{"compound": "Sn4SSe2Te", "space_group": "Pm", "method": "HSE06", "calculated direct band gap [eV]": 1.097}
{"compound": "TiZrTe4", "system": "2D slab", "method": "PBEsol", "density of states within about 0.2 eV of the Fermi energy [states/eV per atom]": 0.419}
{"compound": "orthorhombic Zn2Hg2CdS5", "space_group": "Imm2", "system": "under biaxial strain of -0.75% in the (010) plane", "method": "PET-MAD-S 1.6 (machine-learned potential)", "cell volume per atom [Å³ per atom]": 23}
{"compound": "monoclinic VTi2NbO8", "space_group": "Cm", "method": "r2SCAN+rVV10", "remark": "doubtful: it includes the strain energy of another functional's geometry", "formation energy [eV per atom]": -3.1}